Computed values

| crystal | symmetry | case | method | remark | computed band gap [eV] |
|---|---|---|---|---|---|
| tetragonal Ga<sub>2</sub>Se<sub>2</sub>Te | I4<sub>1</sub>md | ε_[001] = -1%, uniaxial | DFT-HSE06 | - | 2.63 |
| KRb3Pt2H4 | P-4m2 | - | DFT-HSE06 | - | 2.76 |
| rhombohedral InGa<sub>2</sub>B<sub>2</sub>As<sub>5</sub> | R3m | external pressure of 3 GPa | DFT-HSE06 | - | 0.29 |
| monoclinic In<sub>2</sub>GaAlSb<sub>2</sub>AsP | Cm | - | WC | doubtful: the gap is so narrow that the bands may be crossed or inverted | 0.12 |